Calculated properties

## GaZn2CuTe4 (I-42m)
r2SCAN+rVV10 results
highest phonon frequency: 216 cm-1
highest longitudinal phonon frequency at gamma: 216 cm-1
mean phonon frequency: 131 cm-1
Debye temperature of the mean phonon frequency: 252 K
widest phonon gap: 7 cm-1
zero point energy: 24.4 meV/atom

## NbAu3Te2Se2 (Cmm2), p-type carriers
HSE06 with spin–orbit coupling results
highest power factor over relaxation time (with a coefficient of at least 100 microvolt per K, 300 K): 2.2 ×10¹⁰ W/(m K² s)
highest power factor over relaxation time (with a coefficient of at least 100 microvolt per K, 600 K): 17 ×10¹⁰ W/(m K² s)